Calculated properties

cubic Ti₇Sb (No. 200) | PBE | density 5.35 g/cm³ | energy above competing phases 51 meV/atom | cohesive energy 5.11 eV/atom | states at Fermi level 1.51 per eV per atom